At the TASK level, a-Hf₀.₅Zr₀.₅O₂/a-SiO₂ interface with a nearby oxygen vacancy (site with 1 Si and 1 Zr neighbors in amorphous Hf₀.₅Zr₀.₅O₂, 0.3 Å away from interface 1) (remark: one site in one model; shallow levels aren't counted; a lower structure may be missing) shows a stable charge with the Fermi level at the VBM of amorphous Hf0.5Zr0.5O2 of 2 e and a stable charge with the Fermi level at the CBM of amorphous Hf0.5Zr0.5O2 of 0.00 e.